Calculated properties

Task: estimate the DFT-PBE result for C15 HfCo2 (ferromagnetic configuration).
Answer: a-axis length 6.867 Å, density ρ 12.16 g/cc and average nearest-neighbour interatomic distance 2.567 Å
Experiment gives HfCo2 (C15, Fd-3m) a = 6.896 Å (298 K).

Task: estimate the LDA (VWN) result for SnMoSe4 [P2/m, #10].
Answer: mean density of states in a window of roughly ±0.2 eV centred on EF 0.546 states/eV per atom

Q: What does DFT-HSE06 give for Sn2HfRuO6 [P4/mmm] (at 16 GPa)?
A: The calculated bandgap is 0.00 eV.

Q: What does MACE-MPA-0+D3(BJ) (machine-learned potential) give for cubic AlP (+3% strain along the [001] axis, no transverse cell relaxation)?
A: The strain energy is 7.564 meV atom⁻¹ and the uniaxial tensile stress (negative in compression) is 4.009 GPa.